Relaxed structures from a DFT study of these cases:
- Co(CO)3(NO) adsorbed on a full inhibitor layer of aniline (bound by aniline → C6H6N* + ½ H2; 4.5 per nm²) on bare TiN(100)
- the reaction Co(CO)3(NO) → O* + C3CoNO3* at a full inhibitor layer of aniline (bound by aniline → C6H6N* + ½ H2; 4.5 per nm²) on bare TiN(100)
- the reaction Co(CO)3(NO) → Co(CO)3* + NO* at a full inhibitor layer of aniline (bound by aniline → C6H6N* + ½ H2; 4.5 per nm²) on bare TiN(100)
- the reaction [C6H6N]* + Co(CO)3(NO) → [C6H6N]Co(CO)2(NO)* + CO at a full inhibitor layer of aniline (bound by aniline → C6H6N* + ½ H2; 4.5 per nm²) on bare TiN(100)
- Co(CO)3(NO) adsorbed on a full inhibitor layer of aniline (bound by aniline → C6H6N* + ½ H2; 4.5 per nm²), less one molecule per cell, on bare TiN(100)
- the reaction Co(CO)3(NO) → O* + C3CoNO3* at a full inhibitor layer of aniline (bound by aniline → C6H6N* + ½ H2; 4.5 per nm²), less one molecule per cell, on bare TiN(100)

They can include metastable forms and reference structures, such as a clean host or a free molecule. Learned potentials proposed many of the starting structures, and made any amorphous part.

A slab (C50CoH48N89O3Ti80), relaxed in r2SCAN+rVV10 with the first 80 atoms held:
271
Lattice="13.3585 0 0 0 13.3585 0 0 0 32.5" pbc="T T F"
N 0 0 6
N 6.679 0 6
Ti 4.676 0.668 6
Ti 11.355 0.668 6
N 2.672 1.336 6
N 9.351 1.336 6
Ti 0.668 2.004 6
Ti 7.347 2.004 6
N 5.343 2.672 6
N 12.023 2.672 6
Ti 3.34 3.34 6
Ti 10.019 3.34 6
N 1.336 4.008 6
N 8.015 4.008 6
Ti 6.011 4.676 6
Ti 12.691 4.676 6
N 4.008 5.343 6
N 10.687 5.343 6
Ti 2.004 6.011 6
Ti 8.683 6.011 6
N 0 6.679 6
N 6.679 6.679 6
Ti 4.676 7.347 6
Ti 11.355 7.347 6
N 2.672 8.015 6
N 9.351 8.015 6
Ti 0.668 8.683 6
Ti 7.347 8.683 6
N 5.343 9.351 6
N 12.023 9.351 6
Ti 3.34 10.019 6
Ti 10.019 10.019 6
N 1.336 10.687 6
N 8.015 10.687 6
Ti 6.011 11.355 6
Ti 12.691 11.355 6
N 4.008 12.023 6
N 10.687 12.023 6
Ti 2.004 12.691 6
Ti 8.683 12.691 6
Ti 0 0 8.112
Ti 6.679 0 8.112
N 4.676 0.668 8.112
N 11.355 0.668 8.112
Ti 2.672 1.336 8.112
Ti 9.351 1.336 8.112
N 0.668 2.004 8.112
N 7.347 2.004 8.112
Ti 5.343 2.672 8.112
Ti 12.023 2.672 8.112
N 3.34 3.34 8.112
N 10.019 3.34 8.112
Ti 1.336 4.008 8.112
Ti 8.015 4.008 8.112
N 6.011 4.676 8.112
N 12.691 4.676 8.112
Ti 4.008 5.343 8.112
Ti 10.687 5.343 8.112
N 2.004 6.011 8.112
N 8.683 6.011 8.112
Ti 0 6.679 8.112
Ti 6.679 6.679 8.112
N 4.676 7.347 8.112
N 11.355 7.347 8.112
Ti 2.672 8.015 8.112
Ti 9.351 8.015 8.112
N 0.668 8.683 8.112
N 7.347 8.683 8.112
Ti 5.343 9.351 8.112
Ti 12.023 9.351 8.112
N 3.34 10.019 8.112
N 10.019 10.019 8.112
Ti 1.336 10.687 8.112
Ti 8.015 10.687 8.112
N 6.011 11.355 8.112
N 12.691 11.355 8.112
Ti 4.008 12.023 8.112
Ti 10.687 12.023 8.112
N 2.004 12.691 8.112
N 8.683 12.691 8.112
Ti 4.707 0.637 10.203
Ti 11.383 0.646 10.22
N 2.679 1.33 10.238
N 9.36 1.328 10.235
Ti 0.667 1.999 10.231
Ti 7.354 2.009 10.221
N 5.339 2.68 10.233
N 12.017 2.674 10.238
Ti 3.307 3.355 10.217
Ti 9.991 3.352 10.22
Ti 6.057 4.697 10.222
Ti 12.739 4.68 10.224
N 4.008 5.349 10.248
N 10.685 5.341 10.244
Ti 1.963 6 10.216
Ti 8.636 6.004 10.216
Ti 11.377 7.33 10.211
Ti 4.7 7.35 10.237
N 2.679 8.013 10.236
N 9.351 8.011 10.23
Ti 0.671 8.679 10.235
Ti 7.333 8.694 10.245
N 12.02 9.357 10.239
Ti 3.334 10.047 10.248
Ti 9.993 10.035 10.215
Ti 12.733 11.368 10.243
N 4.008 12.023 10.241
N 10.687 12.022 10.247
Ti 1.976 12.674 10.244
Ti 8.64 12.679 10.225
N 0.003 0.002 10.259
N 6.683 0.003 10.267
N 1.339 3.998 10.254
N 8.018 4.005 10.251
N 6.674 6.693 10.261
N 13.354 6.682 10.252
N 5.338 9.363 10.259
N 1.341 10.677 10.273
N 8.015 10.682 10.262
Ti 6.039 11.362 10.256
Ti 2.666 1.347 12.219
Ti 9.35 1.344 12.218
Ti 5.353 2.673 12.203
Ti 12.034 2.659 12.221
Ti 3.999 5.344 12.235
Ti 10.671 5.338 12.23
Ti 2.649 8.009 12.222
Ti 9.347 8.022 12.21
Ti 12.028 9.338 12.219
Ti 10.691 12.024 12.238
N 4.671 0.709 12.251
N 11.331 0.665 12.326
N 0.677 2.007 12.335
N 7.358 2.021 12.294
N 3.362 3.33 12.342
N 10.041 3.327 12.331
N 6.004 4.679 12.344
N 12.681 4.669 12.323
N 2.007 6.012 12.32
N 8.695 6.015 12.319
N 4.64 7.341 12.332
N 11.31 7.348 12.294
N 0.658 8.666 12.343
N 7.357 8.69 12.345
Ti 5.344 9.356 12.313
N 3.346 10.011 12.343
N 10.048 10.003 12.319
Ti 4.011 12.054 12.321
N 1.993 12.697 12.325
N 8.697 12.693 12.332
N 6.032 11.379 12.365
N 12.689 11.351 12.374
Ti 8.054 4.002 12.537
Ti 13.312 6.647 12.49
Ti 6.649 6.657 12.521
Ti 1.371 10.662 12.48
Ti 13.348 13.34 12.541
Ti 1.378 3.997 12.551
Ti 8.062 10.687 12.552
Ti 6.664 13.348 12.581
O 3.958 12.481 14.271
H 6.989 1.398 14.406
N 13.059 6.744 14.447
H 2.739 8.099 14.424
H 9.223 8.191 14.364
N 13.302 0.209 14.511
N 6.655 0.439 14.502
H 9.439 1.667 14.462
N 8.147 4.04 14.498
N 1.435 4.118 14.503
N 6.567 6.803 14.484
N 8.28 10.731 14.527
H 11.985 4.268 14.566
O 5.243 9.495 14.601
H 11.82 11.332 14.593
H 2.784 1.78 14.748
H 5.22 4.496 14.736
H 1.041 5.034 14.726
H 7.047 7.668 14.724
N 1.421 10.482 14.665
H 0.509 1.007 14.795
H 7.76 4.935 14.803
H 0.078 7.637 14.751
H 8.074 11.664 14.881
H 0.782 11.191 15.028
C 4.362 9.923 15.245
C 9.183 2.048 15.448
C 2.227 8.248 15.372
C 9.027 8.559 15.366
N 3.578 12.385 15.423
C 11.902 4.846 15.478
C 12.396 6.164 15.508
C 11.928 11.842 15.546
C 8.557 3.3 15.58
C 5.239 5.11 15.633
C 5.907 6.349 15.602
C 1.501 9.446 15.603
C 8.563 9.874 15.562
C 12.69 13.027 15.615
C 2.418 2.216 15.679
C 1.733 3.445 15.662
C 6.275 0.301 15.826
H 6.242 11.518 15.853
Co 3.071 10.825 15.974
H 6.135 2.422 16.14
H 2.976 6.399 16.126
H 9.589 6.672 16.198
H 9.973 0.302 16.4
C 2.409 7.293 16.354
C 9.254 7.68 16.414
C 6.122 12.415 16.444
C 9.508 1.27 16.548
C 6.06 1.448 16.608
H 11.159 3.197 16.61
C 11.464 4.233 16.642
H 10.877 10.322 16.614
C 12.288 6.864 16.721
H 12.582 7.904 16.741
C 11.403 11.263 16.693
H 3.259 0.648 16.844
H 4.211 3.661 16.822
C 4.695 4.628 16.816
C 5.937 7.106 16.794
H 6.423 8.075 16.785
C 12.844 0.267 16.885
C 2.71 1.577 16.875
C 8.331 3.763 16.894
C 1.362 3.991 16.911
H 0.842 4.94 16.931
C 1.002 9.621 16.926
C 8.417 10.274 16.91
H 0.047 1.191 16.963
H 7.859 4.732 17.032
H 0.414 10.505 17.14
H 8.149 11.3 17.12
C 1.92 7.506 17.639
C 9.047 8.087 17.725
C 2.797 11.46 17.662
C 9.254 1.738 17.833
C 5.844 12.324 17.801
C 11.455 4.915 17.854
C 11.851 6.246 17.878
C 1.231 8.675 17.92
C 11.578 11.857 17.938
C 5.782 1.354 17.957
C 8.673 2.993 17.99
C 4.774 5.366 17.991
C 5.387 6.616 17.964
C 8.642 9.398 17.958
C 12.301 13.047 18.018
C 2.326 2.124 18.093
C 1.646 3.339 18.097
H 5.746 11.343 18.251
H 2.089 6.761 18.407
H 5.637 2.264 18.529
H 9.207 7.395 18.542
C 5.683 0.109 18.572
H 9.503 1.127 18.692
H 11.13 4.412 18.756
H 11.819 6.815 18.801
H 11.163 11.396 18.826
O 2.705 11.767 18.761
H 4.347 4.974 18.907
H 5.438 7.22 18.864
H 0.844 8.863 18.915
H 12.447 0.176 18.976
H 2.558 1.606 19.016
H 8.47 3.376 18.985
H 1.331 3.789 19.032
H 8.504 9.754 18.974
H 5.462 0.031 19.63

A slab (C45CoH42N88O4Ti80), relaxed in r2SCAN+rVV10 with the first 80 atoms held:
260
Lattice="13.3585 0 0 0 13.3585 0 0 0 27.5" pbc="T T F"
N 0 0 6
N 6.679 0 6
Ti 4.676 0.668 6
Ti 11.355 0.668 6
N 2.672 1.336 6
N 9.351 1.336 6
Ti 0.668 2.004 6
Ti 7.347 2.004 6
N 5.343 2.672 6
N 12.023 2.672 6
Ti 3.34 3.34 6
Ti 10.019 3.34 6
N 1.336 4.008 6
N 8.015 4.008 6
Ti 6.011 4.676 6
Ti 12.691 4.676 6
N 4.008 5.343 6
N 10.687 5.343 6
Ti 2.004 6.011 6
Ti 8.683 6.011 6
N 0 6.679 6
N 6.679 6.679 6
Ti 4.676 7.347 6
Ti 11.355 7.347 6
N 2.672 8.015 6
N 9.351 8.015 6
Ti 0.668 8.683 6
Ti 7.347 8.683 6
N 5.343 9.351 6
N 12.023 9.351 6
Ti 3.34 10.019 6
Ti 10.019 10.019 6
N 1.336 10.687 6
N 8.015 10.687 6
Ti 6.011 11.355 6
Ti 12.691 11.355 6
N 4.008 12.023 6
N 10.687 12.023 6
Ti 2.004 12.691 6
Ti 8.683 12.691 6
Ti 0 0 8.112
Ti 6.679 0 8.112
N 4.676 0.668 8.112
N 11.355 0.668 8.112
Ti 2.672 1.336 8.112
Ti 9.351 1.336 8.112
N 0.668 2.004 8.112
N 7.347 2.004 8.112
Ti 5.343 2.672 8.112
Ti 12.023 2.672 8.112
N 3.34 3.34 8.112
N 10.019 3.34 8.112
Ti 1.336 4.008 8.112
Ti 8.015 4.008 8.112
N 6.011 4.676 8.112
N 12.691 4.676 8.112
Ti 4.008 5.343 8.112
Ti 10.687 5.343 8.112
N 2.004 6.011 8.112
N 8.683 6.011 8.112
Ti 0 6.679 8.112
Ti 6.679 6.679 8.112
N 4.676 7.347 8.112
N 11.355 7.347 8.112
Ti 2.672 8.015 8.112
Ti 9.351 8.015 8.112
N 0.668 8.683 8.112
N 7.347 8.683 8.112
Ti 5.343 9.351 8.112
Ti 12.023 9.351 8.112
N 3.34 10.019 8.112
N 10.019 10.019 8.112
Ti 1.336 10.687 8.112
Ti 8.015 10.687 8.112
N 6.011 11.355 8.112
N 12.691 11.355 8.112
Ti 4.008 12.023 8.112
Ti 10.687 12.023 8.112
N 2.004 12.691 8.112
N 8.683 12.691 8.112
N 13.354 0.005 10.244
Ti 4.684 0.656 10.227
Ti 11.34 0.665 10.237
N 2.676 1.331 10.244
N 9.351 1.33 10.242
Ti 0.687 2.026 10.212
Ti 7.363 1.988 10.236
N 5.344 2.677 10.24
N 12.02 2.679 10.237
Ti 3.315 3.345 10.225
Ti 9.988 3.353 10.222
Ti 6.056 4.693 10.227
Ti 12.727 4.691 10.219
N 4.01 5.344 10.243
N 10.688 5.345 10.242
Ti 1.968 6.011 10.225
Ti 8.647 6.009 10.225
Ti 4.703 7.337 10.227
Ti 11.382 7.336 10.223
N 2.681 8.008 10.242
N 9.358 8.011 10.244
Ti 0.674 8.676 10.224
Ti 7.349 8.678 10.239
N 5.339 9.359 10.242
N 12.014 9.353 10.24
Ti 3.307 10.031 10.233
Ti 9.983 10.037 10.224
Ti 12.728 11.338 10.221
Ti 6.054 11.366 10.234
N 4.013 12.02 10.249
N 10.687 12.022 10.248
Ti 1.993 12.683 10.225
Ti 8.647 12.686 10.226
N 6.673 0.005 10.261
N 1.339 4.013 10.252
N 8.017 4.001 10.257
N 0 6.685 10.256
N 6.681 6.686 10.263
N 1.337 10.682 10.254
N 8.015 10.681 10.258
Ti 5.353 2.66 12.216
Ti 12.045 2.663 12.217
Ti 10.699 5.339 12.24
Ti 4.01 5.351 12.232
Ti 2.662 8.016 12.246
Ti 9.346 8.021 12.229
Ti 5.359 9.344 12.225
Ti 12.034 9.356 12.229
Ti 3.986 12.03 12.25
Ti 10.691 12.027 12.238
Ti 13.353 13.347 12.237
N 4.641 0.672 12.323
Ti 9.349 1.33 12.28
Ti 2.645 1.355 12.28
N 0.655 1.999 12.29
N 7.341 1.99 12.313
N 3.364 3.344 12.334
N 10.043 3.352 12.299
N 6.018 4.674 12.331
N 12.677 4.68 12.326
N 2.018 6.019 12.348
N 8.703 6.015 12.338
N 4.661 7.352 12.341
N 11.338 7.36 12.333
N 0.669 8.672 12.302
N 3.351 10.026 12.342
N 10.036 10.016 12.345
N 6.005 11.356 12.336
N 1.999 12.692 12.337
N 8.689 12.696 12.333
N 11.364 0.67 12.384
N 7.353 8.682 12.353
N 12.679 11.362 12.36
Ti 1.372 4.032 12.481
Ti 8.041 4.007 12.49
Ti 6.66 6.662 12.532
Ti 13.324 6.69 12.515
Ti 1.342 10.677 12.503
Ti 6.649 13.346 12.515
Ti 8.054 10.688 12.554
H 10.102 2.139 14.135
H 3.231 8.764 14.272
H 4.814 4.712 14.364
H 10.668 6.035 14.395
N 6.447 0.133 14.491
H 3.086 1.9 14.526
N 8.047 3.801 14.479
N 1.287 3.858 14.462
N 6.637 6.703 14.527
N 13.284 6.727 14.5
N 1.203 10.519 14.485
N 8.065 10.795 14.515
H 9.774 8.727 14.707
H 5.359 11.06 14.745
H 6.902 0.99 14.8
H 7.606 11.677 14.762
C 2.102 1.63 14.921
C 9.401 1.837 14.909
H 0.655 4.552 14.853
H 0.794 7.096 14.887
H 7.294 7.39 14.895
H 0.519 11.161 14.874
H 7.423 4.446 14.956
C 1.136 2.65 15.084
C 2.654 8.695 15.192
H 10.462 0.039 15.339
C 8.414 2.775 15.298
C 11.208 5.711 15.285
H 2.648 12.952 15.311
C 1.894 0.359 15.443
C 5.037 5.056 15.369
C 1.641 9.647 15.438
C 5.532 13.091 15.446
C 12.534 6.145 15.489
C 5.026 11.776 15.489
C 6.009 6.062 15.565
C 9.246 8.976 15.628
C 8.365 10.077 15.643
C 9.696 0.723 15.683
C 13.341 2.348 15.838
H 12.595 3.121 15.992
H 3.915 7.16 15.97
H 9.46 4.822 16.109
O 11.327 11.327 16.082
C 0.737 0.073 16.155
H 3.623 3.705 16.23
C 3.121 7.855 16.196
C 10.49 5.086 16.295
C 13.154 1.082 16.365
H 5.444 1.648 16.423
C 4.386 4.449 16.434
C 5.119 0.616 16.466
C 7.845 2.596 16.579
H 3.954 10.31 16.619
C 4.262 11.345 16.571
H 0.611 12.455 16.604
C 13.082 5.929 16.774
H 10.275 7.486 16.764
C 9.561 8.296 16.798
C 1.12 9.677 16.751
C 9.046 0.511 16.889
H 12.259 0.881 16.946
H 7.13 3.33 16.94
C 6.313 6.394 16.905
C 7.812 10.443 16.891
H 7.139 11.292 16.931
H 0.738 6.261 16.961
H 0.338 10.386 16.983
H 7.054 7.163 17.096
C 11.415 11.261 17.221
C 8.153 1.484 17.344
C 4.338 0.182 17.522
C 11.059 4.855 17.541
C 2.613 7.928 17.486
H 9.235 12.98 17.473
C 3.921 12.213 17.598
C 4.697 4.797 17.743
C 1.606 8.855 17.749
C 12.361 5.298 17.771
C 5.672 5.772 17.962
C 8.977 8.65 18.009
C 8.1 9.732 18.042
H 4.042 0.891 18.289
H 7.668 1.355 18.305
H 10.489 4.36 18.318
H 2.999 7.281 18.262
H 3.325 11.866 18.433
H 4.188 4.325 18.574
H 12.824 5.143 18.739
H 1.192 8.938 18.748
H 9.212 8.096 18.909
H 5.93 6.061 18.975
H 7.636 10.032 18.976
Co 11.659 11.064 18.973
C 13.017 12.163 19.345
N 11.841 9.494 19.401
O 0.546 12.83 19.609
O 11.952 8.378 19.659
C 10.266 11.9 19.712
O 9.363 12.407 20.19

A slab (C45CoH42N88O4Ti80), relaxed in r2SCAN+rVV10 with the first 80 atoms held:
260
Lattice="13.3585 0 0 0 13.3585 0 0 0 27.5" pbc="T T F"
N 0 0 6
N 6.679 0 6
Ti 4.676 0.668 6
Ti 11.355 0.668 6
N 2.672 1.336 6
N 9.351 1.336 6
Ti 0.668 2.004 6
Ti 7.347 2.004 6
N 5.343 2.672 6
N 12.023 2.672 6
Ti 3.34 3.34 6
Ti 10.019 3.34 6
N 1.336 4.008 6
N 8.015 4.008 6
Ti 6.011 4.676 6
Ti 12.691 4.676 6
N 4.008 5.343 6
N 10.687 5.343 6
Ti 2.004 6.011 6
Ti 8.683 6.011 6
N 0 6.679 6
N 6.679 6.679 6
Ti 4.676 7.347 6
Ti 11.355 7.347 6
N 2.672 8.015 6
N 9.351 8.015 6
Ti 0.668 8.683 6
Ti 7.347 8.683 6
N 5.343 9.351 6
N 12.023 9.351 6
Ti 3.34 10.019 6
Ti 10.019 10.019 6
N 1.336 10.687 6
N 8.015 10.687 6
Ti 6.011 11.355 6
Ti 12.691 11.355 6
N 4.008 12.023 6
N 10.687 12.023 6
Ti 2.004 12.691 6
Ti 8.683 12.691 6
Ti 0 0 8.112
Ti 6.679 0 8.112
N 4.676 0.668 8.112
N 11.355 0.668 8.112
Ti 2.672 1.336 8.112
Ti 9.351 1.336 8.112
N 0.668 2.004 8.112
N 7.347 2.004 8.112
Ti 5.343 2.672 8.112
Ti 12.023 2.672 8.112
N 3.34 3.34 8.112
N 10.019 3.34 8.112
Ti 1.336 4.008 8.112
Ti 8.015 4.008 8.112
N 6.011 4.676 8.112
N 12.691 4.676 8.112
Ti 4.008 5.343 8.112
Ti 10.687 5.343 8.112
N 2.004 6.011 8.112
N 8.683 6.011 8.112
Ti 0 6.679 8.112
Ti 6.679 6.679 8.112
N 4.676 7.347 8.112
N 11.355 7.347 8.112
Ti 2.672 8.015 8.112
Ti 9.351 8.015 8.112
N 0.668 8.683 8.112
N 7.347 8.683 8.112
Ti 5.343 9.351 8.112
Ti 12.023 9.351 8.112
N 3.34 10.019 8.112
N 10.019 10.019 8.112
Ti 1.336 10.687 8.112
Ti 8.015 10.687 8.112
N 6.011 11.355 8.112
N 12.691 11.355 8.112
Ti 4.008 12.023 8.112
Ti 10.687 12.023 8.112
N 2.004 12.691 8.112
N 8.683 12.691 8.112
N 13.354 0.006 10.244
Ti 4.684 0.657 10.227
Ti 11.34 0.665 10.237
N 2.676 1.331 10.245
N 9.351 1.331 10.242
Ti 0.687 2.026 10.213
Ti 7.363 1.988 10.236
N 5.344 2.678 10.24
N 12.02 2.679 10.238
Ti 3.315 3.345 10.225
Ti 9.988 3.353 10.222
Ti 6.056 4.693 10.227
Ti 12.726 4.691 10.219
N 4.01 5.345 10.243
N 10.688 5.344 10.242
Ti 1.968 6.012 10.225
Ti 8.648 6.009 10.225
Ti 4.703 7.337 10.226
Ti 11.382 7.335 10.223
N 2.681 8.009 10.242
N 9.358 8.011 10.243
Ti 0.674 8.675 10.224
Ti 7.349 8.678 10.239
N 5.339 9.359 10.242
N 12.015 9.353 10.24
Ti 3.306 10.031 10.233
Ti 9.983 10.037 10.223
Ti 12.728 11.338 10.221
Ti 6.054 11.366 10.234
N 4.013 12.02 10.249
N 10.687 12.022 10.248
Ti 1.993 12.684 10.225
Ti 8.647 12.686 10.226
N 6.672 0.005 10.261
N 1.339 4.013 10.253
N 8.017 4.001 10.257
N 0 6.684 10.256
N 6.681 6.686 10.262
N 1.337 10.682 10.254
N 8.015 10.681 10.257
Ti 5.352 2.66 12.217
Ti 12.045 2.662 12.218
Ti 10.699 5.339 12.242
Ti 4.011 5.351 12.232
Ti 2.662 8.016 12.247
Ti 9.347 8.022 12.228
Ti 5.359 9.345 12.225
Ti 12.034 9.356 12.229
Ti 3.986 12.031 12.25
Ti 10.691 12.028 12.237
Ti 13.353 13.347 12.237
N 4.641 0.672 12.324
Ti 9.348 1.331 12.279
Ti 2.644 1.355 12.281
N 0.655 1.999 12.29
N 7.341 1.99 12.312
N 3.364 3.345 12.335
N 10.043 3.351 12.301
N 6.017 4.675 12.333
N 12.677 4.68 12.326
N 2.018 6.019 12.348
N 8.704 6.016 12.337
N 4.661 7.352 12.341
N 11.339 7.361 12.332
N 0.669 8.672 12.301
N 3.351 10.026 12.342
N 10.036 10.016 12.345
N 6.005 11.356 12.335
N 1.999 12.692 12.337
N 8.689 12.697 12.332
N 11.364 0.67 12.384
N 7.354 8.682 12.352
N 12.679 11.362 12.36
Ti 1.372 4.033 12.481
Ti 8.04 4.006 12.49
Ti 6.661 6.663 12.531
Ti 13.324 6.691 12.516
Ti 1.342 10.678 12.501
Ti 6.649 13.346 12.515
Ti 8.054 10.687 12.553
H 10.095 2.127 14.137
H 3.236 8.778 14.271
H 4.823 4.722 14.38
H 10.66 6.069 14.385
N 6.449 0.13 14.492
H 3.091 1.906 14.534
N 8.043 3.799 14.478
N 1.289 3.861 14.463
N 6.645 6.713 14.526
N 13.284 6.723 14.5
N 1.196 10.517 14.483
N 8.064 10.795 14.513
H 9.779 8.733 14.709
H 5.357 11.059 14.744
H 6.906 0.986 14.802
H 7.602 11.676 14.757
C 2.105 1.634 14.921
C 9.395 1.835 14.917
H 0.653 4.552 14.851
H 0.797 7.079 14.89
H 7.301 7.405 14.888
H 0.505 11.151 14.871
H 7.419 4.446 14.952
C 1.136 2.651 15.081
C 2.653 8.696 15.186
C 8.412 2.779 15.302
C 11.193 5.73 15.274
H 2.651 12.954 15.308
H 10.447 0.033 15.355
C 1.895 0.359 15.436
C 5.054 5.066 15.383
C 1.632 9.641 15.433
C 5.533 13.089 15.446
C 12.524 6.145 15.484
C 5.025 11.775 15.489
C 6.024 6.075 15.571
C 9.263 8.992 15.634
C 8.378 10.09 15.645
C 9.687 0.725 15.698
C 13.336 2.344 15.824
H 12.587 3.116 15.977
H 3.92 7.164 15.961
C 0.732 0.069 16.138
H 9.43 4.865 16.09
C 3.119 7.852 16.187
O 11.309 11.344 16.166
C 13.147 1.076 16.345
H 3.647 3.716 16.257
C 10.464 5.11 16.28
H 5.45 1.645 16.426
C 5.123 0.613 16.468
C 4.41 4.462 16.454
C 7.846 2.61 16.586
H 3.948 10.31 16.615
C 4.259 11.344 16.569
H 0.604 12.449 16.581
C 1.101 9.656 16.742
C 13.067 5.912 16.769
H 10.311 7.52 16.776
C 9.594 8.329 16.808
C 9.042 0.525 16.908
H 12.248 0.872 16.918
H 7.134 3.35 16.943
C 6.336 6.412 16.908
C 7.835 10.468 16.894
H 7.158 11.313 16.93
H 0.727 6.228 16.961
H 0.312 10.358 16.973
H 7.077 7.183 17.091
C 11.425 11.293 17.302
C 8.155 1.504 17.359
C 4.338 0.18 17.522
C 11.026 4.864 17.525
C 2.6 7.912 17.473
H 9.23 12.998 17.499
C 3.918 12.212 17.597
C 1.585 8.83 17.737
C 4.728 4.815 17.76
C 12.334 5.285 17.761
C 5.702 5.793 17.97
C 9.024 8.698 18.021
C 8.142 9.776 18.051
H 2.985 7.261 18.247
H 4.044 0.888 18.289
H 7.673 1.385 18.324
H 10.447 4.373 18.298
H 3.32 11.866 18.43
H 4.226 4.345 18.596
H 12.793 5.117 18.729
H 1.163 8.899 18.733
H 9.273 8.156 18.926
H 5.966 6.086 18.981
H 7.689 10.086 18.987
Co 11.704 11.127 19.051
C 13.097 12.198 19.371
N 11.864 9.557 19.49
O 0.653 12.844 19.594
O 11.962 8.44 19.744
C 10.348 12.024 19.789
O 9.461 12.566 20.262
